Ca2MgNi4Sb3 in P-4m2, neutral Mg interstitial, 30-atom cell, from the pure elements
functional: hybrid DFT (HSE06)
remark: doubtful: it includes the strain energy of another functional's geometry
formation energy: 1.74 eV

Sr$_2$CuO$_2$Br (11$\bar{2}$0) in R$\bar{3}$m, 8.0 Å thick film
functional: SG4
electron affinity: 1.56 eV

NpP in Fm-3m, Nb substituting for Np, 1 in 16
functional: DFT (r2SCAN)
density of states within about 0.4 eV of the Fermi level: 1.107 states/eV per atom
spin polarisation near the Fermi level: 66.38 %
net spin moment of the cell: 54.07 μB
largest spin moment on one atom: 3.505 μB

Ba3Al2Ge2 in Immm, (100) surface, 10.8 Å film
functional: DFT-PBEsol
work function: 2.98 eV

Y$_8$RuCu$_2$, (110)-cut slab, approximately 10 Å thick, indexed in the unit cell of the ordered structure
functional: hybrid DFT (HSE06)
computed band gap: 0.00 eV

Li2H6SO3 in Amm2
functional: HSEsol
computed band gap: 4.21 eV

Zr$_3$Ir$_2$PdAl$_3$ (10$\bar{1}$0) in P$\bar{6}$2m, 12.3 Å thick film
functional: optB88-vdW
remark: doubtful: it includes the strain energy of another functional's geometry
surface energy: 2.30 J/m²

Ba$_2$Pd$_6$GaAl in R$\bar{3}$
functional: PET-OMat-S (machine-learned potential)
volume: 22.1 Å³ per atom

K$_2$VBr$_6$ (111) in Fm$\bar{3}$m, 17.6 Å thick film
functional: DFT (r2SCAN)
mean distance to the nearest neighbour: 2.719 Å
distance between the film's outermost nuclei: 14.87 Å
shortest distance between two atoms: 2.462 Å

Cs$_2$ZnSi (010) in Cmcm, 11.6 Å thick film
functional: HSE12s
remark: doubtful: it includes the strain energy of another functional's geometry
surface energy: 0.34 J/m²

chalcopyrite CdSiAs$_2$, scandium on the cadmium site, 1 in every 8 substituted
functional: r2SCAN+D3(BJ)-ATM
remark: doubtful: the moment doesn't fit the electron count, so bands are partly filled on this k-mesh
net spin moment of the cell: 0.852 μB
largest spin moment on one atom: 0.378 μB

Mn$_3$Fe$_4$ (110) in C2/m, 3.8 Å thick film
functional: DFT-PBEsol
remark: doubtful
mean distance to the nearest neighbour: 2.330 Å
distance between the film's outermost nuclei: 2.596 Å
shortest distance between two atoms: 2.294 Å

In$_2$AlGaSe$_4$ in Pm
functional: HSE03
remark: doubtful: it includes the strain energy of another functional's geometry
energy of mixing from InGaSe2 and InAlSe2 in the Pmn21 structure: 1.923 meV/atom

InAl$_3$P$_3$Sb (11$\bar{2}$0) in R3m, 6.1 Å thick film
functional: hybrid DFT (HSE06)
surface energy: 0.76 J/m²

FeCo2Ga in Fm-3m, Si substituting for Ga, 1 in 8
functional: DFT-PBEsol
lattice constant a: 5.627 Å
mean distance from the doped site to its 8 nearest neighbours: 2.386 Å
change in volume per atom: -0.511 %

monoclinic La$_2$SiO$_5$, hafnium on the lanthanum site (7-fold site), 1 in every 8 substituted
functional: DFT (r2SCAN)
remark: doubtful: two programs disagree under PBEsol
substitution energy: 2.51 eV

Au$_5$Al, (10$\bar{1}$0)-cut slab, ~13 Å thick ({11-20} of the parent hexagonal lattice), outermost Au replaced by Ag
functional: DFT-PBEsol
density of states within about 0.2 eV of the Fermi level: 0.367 states/eV per atom

TiPdNiAu, (100) film, about 8 Å thick, with Cu for the outermost Au
functional: DFT (r2SCAN)
spin polarisation near the Fermi level: 18.84 %
largest spin moment on one atom: 0.719 μB

double perovskite La$_2$CoPtO$_6$ (010), 5.8 Å thick film
functional: DFT-PBEsol
ionization potential: 4.50 eV

Ba$_2$SnTiO$_6$ in Fm$\bar{3}$m, phosphorus on the oxygen site, with 4.17% phosphorus
functional: PBE0-1/3
remark: doubtful: the run may have ended in a false, metastable or unconverged electronic or spin state
computed widest gap near the Fermi level: 2.201 eV
computed gap between filled and empty levels: 0.000 eV

YTlGeBr$_6$, (11$\bar{2}$0)-cut slab, approximately 14 Å thick, indexed in the unit cell of the ordered structure
functional: DFT (r2SCAN)
electron affinity: 3.08 eV

CrGa$_4$ in Im$\bar{3}$m, neutral missing gallium atom, calculated in a cell of 25 atoms
functional: SG4
density of states within about 0.4 eV of the Fermi level: 0.481 states/eV per atom

ScCoH3 in Cmcm, neutral H interstitial, 40-atom cell
functional: DFT-PBEsol
largest shift of a host atom: 0.126 Å

LaZr$_2$Ir$_2$ (100) in I4/mmm, 6.8 Å thick film
functional: DFT (r2SCAN)
mean distance to the nearest neighbour: 2.743 Å
distance between the film's outermost nuclei: 4.574 Å
shortest distance between two atoms: 2.520 Å

fergusonite YNbO$_4$, barium on the niobium site, 1 in every 4 substituted
functional: TM
net spin moment of the cell: 3 μB
largest spin moment on one atom: 0.559 μB

Sn3PtS7Te in R3m
functional: TM
computed widest gap near the Fermi level: 0.532 eV
computed gap between filled and empty levels: 0.532 eV

VPt$_2$Ni in F222
functional: HISS
density of states within about 0.4 eV of the Fermi level: 0.574 states/eV per atom

CaFeSbO$_5$ in C2/c, neutral missing iron atom, calculated in a cell of 32 atoms
functional: r2SCAN+rVV10
net spin moment of the cell: 6 μB
largest spin moment on one atom: 3.796 μB

RaAg2SnS4 in I222, (010) surface, 14.5 Å film
functional: hybrid DFT (HSE06)
computed smallest direct gap: 2.119 eV

AgGaTe$_2$ in I$\bar{4}$2d, aluminum on the silver site, with 25% aluminum
functional: DFT (r2SCAN)
computed gap between filled and empty levels: 0.000 eV

WRu$_5$Al$_4$ (101) in P4/mmm, 11.7 Å thick film
functional: DFT (r2SCAN)
mean distance to the nearest neighbour: 2.521 Å
distance between the film's outermost nuclei: 10.78 Å
shortest distance between two atoms: 2.410 Å

TaAu5 in P4/mmm
functional: hybrid DFT (HSE06)
remark: doubtful: it includes the strain energy of another functional's geometry
formation energy: -0.03 eV per atom